Computed values

We ran r2SCAN with a full core hole on an O atom (neighbours Zn at 1.88 Å (which has 4 O), Zn at 1.91 Å (4 O), Zn at 1.95 Å (5 O); 2.32 Å from the defect) at an O vacancy (charge 0; the missing O was bonded to 2 Ga and 2 Zn; nearest metals Ga at 1.4 Å, Ga at 1.6 Å, Zn at 2.1 Å, Zn at 2.6 Å and Ga at 3.4 Å) in amorphous Ga-Zn-O with Ga:Zn = 2:1 (1 eV broadening applied, energy calibrant: measured ZnO peak) (remark: such values missed their lab check; a learned potential made the glass) and found that its O K-edge absorption onset at a cross section of 0.25 Mb is 531.36 eV, its centre of gravity of the oxygen K-edge X-ray absorption spectrum over 528–548 eV is 538.82 eV, its energy position of peak 1 of 4 in the O K-edge X-ray absorption near-edge structure is 535.1 eV, its energy of the 2nd of 4 peaks in the O K-edge XANES is 539.7 eV, its photon energy at the 3rd of 4 O K-edge absorption maxima is 541.9 eV and its E_peak (O K-edge XAS, peak 4 of 4) is 545.7 eV.

When an O atom (bonded to 3 Ga at 1.89 to 1.90 Å) in amorphous In-Ga-O with In:Ga = 1:5 (no defects, quench #4) is calculated with r2SCAN with semicore states (remark: such values missed their lab check; a learned potential made the glass), the ¹⁷O quadrupolar coupling constant C_Q is 4.73 MHz.

We ran HSE06 on r2SCAN geometries on an O atom (bonded to 4 In; 3.54 Å from the defect) at interstitial H (charge -1; as a hydroxyl; nearest metals In at 2.5 Å, In at 2.6 Å, In at 2.6 Å, Ga at 2.7 Å and Zn at 3.0 Å) in a-InGaZnO (In:Ga:Zn = 5:1:3) (remark: such values missed their lab check; a learned potential made the glass; it may ionize in a larger cell; metals trap two of the electrons, and in HSE06 such forms are almost never as stable as charge +1) and found that its ¹⁷O quadrupolar coupling constant C_Q is 3.39 MHz.

When O substituting for As in zinc-blende GaAs (F-43m) (spin state with total moment 1 μB for defect charge 0 and 0 μB for defect charge -1) is calculated with DFT-HSE06 (remark: one charge is never the lowest (negative U)), the E(0/-) - E_VBM is 0.90 eV and the E_CBM - E(0/-) is 0.45 eV. Measurements on GaAs (F-43m) find a defect level below the conduction band of 825 meV (for O, deep acceptor, O on As site (EL-0)).

When h-BN-like layered hexagonal ZnS (layers held flat) (relaxed lattice, no epitaxial constraint) is calculated with r2SCAN+rVV10, the ECN(Zn) is 3.3, the average bond length of Zn is 2.297 angstrom, the ECN(S) is 3.3 and the average bond length of S is 2.297 angstrom.

We ran DFT-HSE06 on W on Hf's site next to a vacancy of O in monoclinic HfO2 (P21/c) (charge -1, spin 3/2, on the O site with 3 Hf at a mean 2.08 Å, about C1 symmetry, nucleus: Hf with 6 O at 2.04 to 2.25 Å, 2.95 Å from the atom with the most spin) (remark: hardly checked against measurements for such a metal; the isotropic part lacks core polarization) and found that its ¹⁷⁷Hf principal hyperfine coupling constant (smallest in magnitude) is -14.8 MHz, its ¹⁷⁷Hf principal hyperfine coupling constant (middle by magnitude) is -16.0 MHz and its ¹⁷⁷Hf principal hyperfine coupling constant (largest in magnitude) is -16.7 MHz.

When the reaction NH3(g) → NH2* + H* (dissociative adsorption; NH2 goes to the Ge atom and H to the Sn atom) at neighbouring atoms of two dimers in one row (bare Ge and bare Sn) on clean Ge(001)-(2×1) (2.56 nm² simulation cell) is calculated with transition-state theory on rev-vdW-DF2//r2SCAN+rVV10 (remark: r2SCAN+rVV10 missed its lab check on barriers), the log10 r (r in s⁻¹ per free site), from the gas phase at 1 Torr and 300 °C is -1.8, the log10 r (r in s⁻¹ per free site), from the gas phase at 1 Torr and 400 °C is -1.2, the log10 r (r in s⁻¹ per free site), from the gas phase at 1 Torr and 500 °C is -0.8, the log10 k_ads→TS (k in s⁻¹) at 300 °C is 0.8, the log10 k_ads→TS (k in s⁻¹) at 400 °C is 2.5 and the log10 k_ads→TS (k in s⁻¹) at 500 °C is 3.8.

When interstitial O near the a-HfO2/a-InGaZn4O7 interface (0.3 Å into amorphous HfO2 from interface 2, bonded to 1 O at charge +2 and to 1 Hf + 1 In + 1 Zn at charge -2) is calculated with DFT-r2SCAN (remark: one site in one model; a metastable level in HSE06; the glass itself may hold the carrier; includes a wider rearrangement of the stack; not converged with the cell's size; the same calculation in HSE06 missed its lab check), the trap energy ET − EV for the -1/-2 transition, with respect to the a-InGaZn4O7 valence band is 0.95 eV.